crystal, case, method, remark, segregation energy from an interstitial site in bulk RhAl (negative if bound) (most stable site) [eV]
interstitial C at the Σ5 (310)[001] symmetric tilt grain boundary in CsCl-type RhAl, one solute atom per 0.84 nm², RPBE, not checked against measurements, -2.52
interstitial C at the RhAl(110)/O-terminated α-quartz SiO2(0001) interface, "1 solute per 1.25 nm², 10:6 surface unit cell match, twist angle 0°, SiO2 strain 0.9% and -1.1%", RPBE, "not checked against measurements; an idealized interface, with no sites tried inside the SiO2; the partner has distorted", -3.61